| Formula | Space group | Functional | Volume [Å³/atom] |
|---|---|---|---|
| La2AcTa3O12 | Cmc21 | r2SCAN | 14 |